First-principles data

compound, symmetry, method, Co 3d orbital occupancy per atom, Co 3d-band center vs. E_F (occupied states) [eV], Sb 5s orbital occupancy per atom, Sb 5s-band center vs. E_F (occupied states) [eV], Sb 5p orbital occupancy per atom, Sb 5p-band center vs. E_F (occupied states) [eV]
monoclinic CoSb2, P21/c, DFT (r2SCAN), 8.0, -1.82, 1.7, -9.48, 3.3, -3.38